Calculated properties

r2SCAN gives AlCo4Fe5 [P4/mmm, No. 123] a modulus of rigidity of 98 GPa and an elastic modulus (E) of 250 GPa.
r2SCAN gives N3NaSi2 [P31, No. 144] a modulus of rigidity of 96 GPa and an elastic modulus (E) of 244 GPa.
r2SCAN gives Ti3TaO [Pm-3m] a modulus of rigidity of 84 GPa and an elastic modulus (E) of 217 GPa.
r2SCAN gives Mg2O4Pb [Imma, No. 74] a modulus of rigidity of 64 GPa and an elastic modulus (E) of 164 GPa.